First-principles data

F at the Ir(111)/β-Si$_{3}$N$_{4}$(0001) coincidence interface (solute coverage 1 atom per 1.60 nm², 25:3 coincidence cell, 30° rotation, Si$_{3}$N$_{4}$ strained 3.2% and 3.2%) was studied in r2SCAN (remark: this method missed its lab check; an idealized interface, with no sites tried inside the Si3N4; the fracture surfaces are metastable; may not be fully relaxed; includes a transfer of charge that parted faces wouldn't have), where its Rice-Wang strengthening energy per solute atom (positive = strengthening, negative = embrittling), solute remaining on the Si$_{3}$N$_{4}$ surface equals -1.86 eV and its ΔW$_{sep}$/A, solute on the Si$_{3}$N$_{4}$ fracture surface equals -0.19 J m⁻².

Sc at the Σ11 (332)[1-10] symmetric tilt grain boundary in bcc Mo (one solute atom per 0.93 nm²) was studied in r2SCAN (remark: only its sign was checked against measurements), where its Rice-Wang change in work of separation per solute atom, solute at its most stable site on either fracture surface (negative if embrittling) equals -1.00 eV and its ΔW$_{sep}$ per unit area with the solute on its preferred fracture surface, at the most stable site equals -0.17 J m⁻².

Within PBEsol, aluminum solute at the Σ11[1$\bar{1}$0](113) symmetrical tilt grain boundary in face-centered cubic gold (solute coverage of one atom per 0.71 nm²) (remark: only its sign in r2SCAN was checked against measurements; a lower, rearranged form isn't counted) is found to have a Rice-Wang change in work of separation per solute atom, solute left in its as-cleaved position (negative if embrittling) of 0.96 eV.

Within r2SCAN, interfacial Cl in the Ru(0001)/Ti(0001) coincidence cell (one solute atom per 1.01 nm², with Ti strained 2.2% and 2.2% to fit a 16:13 surface-cell match at 13.9° rotation) (remark: this method missed its lab check; an idealized interface, with no sites tried inside the Ti; a lower structure may exist; a lower, rearranged form isn't counted; the conductor would break within itself first) is found to have a Rice-Wang change in work of separation per solute atom, solute on the Ti fracture surface (negative if embrittling) of -5.77 eV and a ΔW$_{sep}$ per unit area, solute staying with the Ti slab on separation of -0.91 J m⁻².

O substituting for N at the Σ13 (510)[001] symmetric tilt grain boundary in rock-salt TiN (solute coverage of one atom per 0.91 nm²) was studied in PBEsol (remark: not checked against measurements), where its Rice-Wang change in work of separation per solute atom, solute left in its as-cleaved position (negative if embrittling) equals 0.11 eV.

the Ni_Al substitution at the CSL Σ3 (112)[1$\bar{1}$0] symmetric tilt boundary in Al$_{3}$Sc with the L1_2 structure (solute coverage of one atom per 1.64 nm²) was studied in RPBE (remark: not checked against measurements; the cut leaves faces that lie above the crystal's plain ones), where its Rice-Wang change in work of separation per solute atom, solute left in its as-cleaved position (negative if embrittling) equals 0.56 eV.

fcc Rh Σ3(112)[1$\bar{1}$0] symmetrical tilt grain boundary with Pd solute (solute coverage of one atom per 0.71 nm²) was studied in RPBE (remark: only its sign in r2SCAN was checked against measurements), where its Rice-Wang change in work of separation per solute atom, solute at its most stable site on either fracture surface (negative if embrittling) equals -0.50 eV.

Within PBEsol, WC-type TaN with Cu substituted on Ta sites at the (11$\bar{2}$2) twin boundary (solute coverage of one atom per 0.84 nm²) (remark: not checked against measurements) is found to have a Rice-Wang change in work of separation per solute atom, solute left in its as-cleaved position (negative if embrittling) of 0.18 eV.

Within RPBE, Al replacing W at the coincidence heterointerface of the tetragonal polymorph of WSi$_{2}$, (110) face, and the Ta-terminated (0001) face of WC-prototype TaN (solute coverage 1 atom per 0.71 nm², 4:9 coincidence cell, 0.2° rotation, TaN strained 3.1% and 2.3%) (remark: the same calculation in r2SCAN missed its lab check; an idealized interface, with no sites tried inside the TaN; the conductor would break within itself first) is found to have a Rice-Wang strengthening energy per solute atom (positive = strengthening, negative = embrittling), solute remaining on the TaN surface of -0.68 eV.

Within PBEsol, the Mn_Si substitutional defect at the (101) twin boundary in C54-type TiSi$_{2}$ (solute coverage of one atom per 0.80 nm², a < b < c setting) (remark: not checked against measurements) is found to have a Rice-Wang change in work of separation per solute atom, solute at its most stable site on either fracture surface (negative if embrittling) of -0.45 eV.

Within r2SCAN, Mg at the Σ9 (114)[1-10] symmetric tilt grain boundary in bcc W (one solute atom per 0.85 nm²) (remark: only its sign was checked against measurements) is found to have a Rice-Wang change in work of separation per solute atom, solute at its most stable site on either fracture surface (negative if embrittling) of -1.38 eV and a ΔW$_{sep}$ per unit area with the solute on its preferred fracture surface, at the most stable site of -0.26 J m⁻².

Within PBEsol, Zn at the fcc Cu Σ27(115)[1$\bar{1}$0] symmetric tilt grain boundary (solute coverage of one atom per 1.00 nm²) (remark: only its sign in r2SCAN was checked against measurements) is found to have a Rice-Wang change in work of separation per solute atom, solute at its most stable site on either fracture surface (negative if embrittling) of -0.24 eV.

Within r2SCAN, Sb at the Cu/TiN coincidence phase boundary with (111) planes facing each other and N-terminated TiN (solute coverage 1 atom per 0.66 nm², 4:3 coincidence cell, 30° rotation, TiN strained -2.4% and -2.4%) (remark: this method missed its lab check; an idealized interface, with no sites tried inside the TiN) is found to have a Rice-Wang change in work of separation per solute atom, solute on the Cu fracture surface (negative if embrittling) of -2.09 eV and a ΔW$_{sep}$ per unit area, solute staying with the Cu slab on separation of -0.50 J m⁻².

Within RPBE, P at the coincidence interface of Ru(0001) with N-terminated WC-type TaN(0001) (one solute atom per 1.01 nm², matched at 16:13 surface cells, rotated by 13.9°, TaN strained by 2.2% and 2.2%) (remark: the same calculation in r2SCAN missed its lab check; an idealized interface, with no sites tried inside the TaN; the fracture surfaces are metastable) is found to have a Rice-Wang change in work of separation per solute atom, solute on the Ru fracture surface (negative if embrittling) of -1.40 eV.

Within PBEsol, magnesium at the Σ9 (114)[1$\bar{1}$0] symmetric tilt grain boundary in fcc iridium (solute coverage of one atom per 1.25 nm²) (remark: only its sign in r2SCAN was checked against measurements; the parted cell's thin grains changed as it relaxed) is found to have a Rice-Wang change in work of separation per solute atom, solute left in its as-cleaved position (negative if embrittling) of -0.01 eV.

tantalum atom replacing iridium at the Σ3 [1$\bar{1}$0](112) symmetric tilt grain boundary in IrAl of CsCl type (solute coverage of one atom per 0.88 nm²) was studied in RPBE (remark: not checked against measurements), where its Rice-Wang change in work of separation per solute atom, solute left in its as-cleaved position (negative if embrittling) equals -0.20 eV.

Within r2SCAN, Ag at the coincidence interface of Ir(111) with cubic (3C) SiC(111) terminated by Si (solute coverage 1 atom per 0.77 nm², 4:3 coincidence cell, 30° rotation, SiC strained 1.9% and 1.9%) (remark: this method missed its lab check; an idealized interface, with no sites tried inside the SiC; the conductor would break within itself first; includes a transfer of charge that parted faces wouldn't have) is found to have a Rice-Wang strengthening energy per solute atom (positive = strengthening, negative = embrittling), solute remaining on the SiC surface of -0.55 eV and a ΔW$_{sep}$/A, solute on the SiC fracture surface of -0.11 J m⁻².

Cu substituting for Si at the coincidence interface of tetragonal MoSi2(110) with O-terminated α-quartz SiO2(0001) (one solute atom per 1.59 nm², matched at 9:7 surface cells, rotated by 19°, SiO2 strained by 4.4% and 4%) was studied in r2SCAN (remark: this method missed its lab check; an idealized interface, with no sites tried inside the SiO2; the partner has distorted; the fracture surfaces are metastable; the conductor would break within itself first; the bare oxygen-rich face may have a lower form), where its Rice-Wang strengthening energy per solute atom (positive = strengthening, negative = embrittling), solute remaining on the MoSi$_{2}$ surface equals -1.07 eV and its ΔW$_{sep}$/A, solute on the MoSi$_{2}$ fracture surface equals -0.11 J m⁻².

Ga at the coincidence interface of Mo(110) with Ru(0001) (one solute atom per 1.05 nm², matched at 15:16 surface cells, rotated by 24.7°, Ru strained by 3% and 0.9%) was studied in RPBE (remark: the same calculation in r2SCAN missed its lab check; an idealized interface, with no sites tried inside the Ru), where its Rice-Wang change in work of separation per solute atom, solute on the Ru fracture surface (negative if embrittling) equals -0.37 eV.

copper substituted on an Si site at the coincidence interface of tetragonal WSi$_{2}$(110) with Si-terminated 3C-polytype SiC(111) (solute coverage 1 atom per 0.71 nm², 4:9 coincidence cell, 0.2° rotation, SiC strained -1.7% and -2.5%) was studied in RPBE (remark: the same calculation in r2SCAN missed its lab check; an idealized interface, with no sites tried inside the SiC), where its Rice-Wang strengthening energy per solute atom (positive = strengthening, negative = embrittling), solute remaining on the WSi$_{2}$ surface equals -0.69 eV.

Within RPBE, Pd at the Rh/TiN coincidence phase boundary with (111) planes facing each other and Ti-terminated TiN (solute coverage 1 atom per 1.00 nm², 16:13 coincidence cell, 13.9° rotation, TiN strained -0.4% and -0.4%) (remark: the same calculation in r2SCAN missed its lab check; an idealized interface, with no sites tried inside the TiN; the conductor would break within itself first) is found to have a Rice-Wang strengthening energy per solute atom (positive = strengthening, negative = embrittling), solute remaining on the TiN surface of -1.02 eV.

Ru at the coincidence interface of Rh(111) with bcc Ta(110) (one solute atom per 0.75 nm², matched at 6:5 surface cells, rotated by 19.5°, Ta strained by -0.4% and -2.4%) was studied in PBEsol (remark: the same calculation in r2SCAN missed its lab check; an idealized interface, with no sites tried inside the Ta; the conductor would break within itself first), where its Rice-Wang change in work of separation per solute atom, solute on the Rh fracture surface (negative if embrittling) equals -0.15 eV.

Within PBEsol, P substituting for Al at the coincidence interface of Al-terminated θ-CuAl2(001) with Ta-terminated WC-type TaN(0001) (one solute atom per 1.08 nm², matched at 3:15 surface cells, rotated by 15°, TaN strained by 0.1% and -3.7%) (remark: the same calculation in r2SCAN missed its lab check; an idealized interface, with no sites tried inside the TaN; may depend strongly on the coverage; the conductor would break within itself first; the fracture surfaces are metastable) is found to have a Rice-Wang strengthening energy per solute atom (positive = strengthening, negative = embrittling), solute remaining on the TaN surface of -1.73 eV.

Co substituting for Al at the coincidence interface of IrAl(110) with O-terminated α-quartz SiO2(0001) (one solute atom per 1.27 nm², matched at 10:6 surface cells, rotated by 0°, SiO2 strained by 1.4% and -0.6%) was studied in PBEsol (remark: the same calculation in r2SCAN missed its lab check; an idealized interface, with no sites tried inside the SiO2; the partner has distorted; the conductor would break within itself first; the fracture surfaces are metastable; the bare oxygen-rich face may have a lower form), where its Rice-Wang strengthening energy per solute atom (positive = strengthening, negative = embrittling), solute remaining on the IrAl surface equals -0.39 eV.

Within PBEsol, tin at the coincidence-lattice interface of molybdenum (110) with the nitrogen-terminated (111) face of TiN (solute coverage 1 atom per 0.98 nm², 14:13 coincidence cell, 0.8° rotation, TiN strained 0.2% and -2.7%) (remark: the same calculation in r2SCAN missed its lab check; an idealized interface, with no sites tried inside the TiN; the fracture surfaces are metastable) is found to have a Rice-Wang strengthening energy per solute atom (positive = strengthening, negative = embrittling), solute remaining on the TiN surface of -2.67 eV.

Within RPBE, Co substituting for Si at the coherent interface of C54 TiSi2(001) with O-terminated α-quartz SiO2(0001) (one solute atom per 0.59 nm², matched at 1:1 surface cells, rotated by 0.1°, SiO2 strained by -2.9% and -3.4%, with a the shortest axis and c the longest) (remark: the same calculation in r2SCAN missed its lab check; an idealized interface, with no sites tried inside the SiO2; may depend strongly on the coverage; the conductor would break within itself first; the fracture surfaces are metastable; the bare oxygen-rich face may have a lower form) is found to have a Rice-Wang strengthening energy per solute atom (positive = strengthening, negative = embrittling), solute remaining on the TiSi$_{2}$ surface of -0.49 eV.

Within r2SCAN, S substituting for Ru at the coincidence interface of RuAl(110) with O-terminated α-quartz SiO2(0001) (one solute atom per 1.26 nm², matched at 10:6 surface cells, rotated by 0°, SiO2 strained by 1.1% and -1%) (remark: this method missed its lab check; an idealized interface, with no sites tried inside the SiO2; the partner has distorted; may not be fully relaxed; the host has moments that may be an artifact; the interface was relaxed in a higher electronic state; the conductor would break within itself first; the fracture surfaces are metastable; the bare oxygen-rich face may have a lower form) is found to have a Rice-Wang strengthening energy per solute atom (positive = strengthening, negative = embrittling), solute remaining on the RuAl surface of 0.29 eV and a ΔW$_{sep}$/A, solute on the RuAl fracture surface of 0.04 J m⁻².

Ti substituting for W at the coincidence interface of tetragonal WSi2(110) with Ti-terminated TiN(111) (solute coverage 1 atom per 0.71 nm², 4:9 coincidence cell, 0.2° rotation, TiN strained 1.2% and 0.4%) was studied in RPBE (remark: the same calculation in r2SCAN missed its lab check; an idealized interface, with no sites tried inside the TiN; the conductor would break within itself first), where its Rice-Wang strengthening energy per solute atom (positive = strengthening, negative = embrittling), solute remaining on the WSi$_{2}$ surface equals -0.52 eV.

Within r2SCAN, S-segregated Ru(0001)/3C-SiC(111) coincidence interface, Si-terminated (solute coverage 1 atom per 0.76 nm², 4:3 coincidence cell, 30° rotation, SiC strained 1.4% and 1.4%) (remark: this method missed its lab check; an idealized interface, with no sites tried inside the SiC) is found to have a Rice-Wang change in work of separation per solute atom, solute on the Ru fracture surface (negative if embrittling) of -3.51 eV and a ΔW$_{sep}$ per unit area, solute staying with the Ru slab on separation of -0.74 J m⁻².

Zn at the (21$\bar{3}$1) twin boundary in hcp Ru (solute coverage of one atom per 0.93 nm²) was studied in r2SCAN (remark: only its sign was checked against measurements; the host has moments that may be an artifact), where its Rice-Wang change in work of separation per solute atom, solute at its most stable site on either fracture surface (negative if embrittling) equals -1.26 eV and its ΔW$_{sep}$ per unit area with the solute on its preferred fracture surface, at the most stable site equals -0.22 J m⁻².

Sb substituting for Si at the coincidence interface of tetragonal MoSi2(110) with N-terminated TiN(111) (one solute atom per 0.71 nm², matched at 4:9 surface cells, rotated by 0.1°, TiN strained by 0.9% and 0.6%) was studied in PBEsol (remark: the same calculation in r2SCAN missed its lab check; an idealized interface, with no sites tried inside the TiN; the fracture surfaces are metastable), where its Rice-Wang strengthening energy per solute atom (positive = strengthening, negative = embrittling), solute remaining on the MoSi$_{2}$ surface equals -1.36 eV.

Within r2SCAN, Cl_Si at the coincidence interface of tetragonal MoSi$_{2}$(110) with elemental Ru(0001) (one solute atom per 1.24 nm², with Ru strained 1.6% and 1.3% to fit a 7:19 surface-cell match at 4.2° rotation) (remark: this method missed its lab check; an idealized interface, with no sites tried inside the Ru; the conductor would break within itself first) is found to have a Rice-Wang change in work of separation per solute atom, solute on the Ru fracture surface (negative if embrittling) of -3.56 eV and a ΔW$_{sep}$ per unit area, solute staying with the Ru slab on separation of -0.46 J m⁻².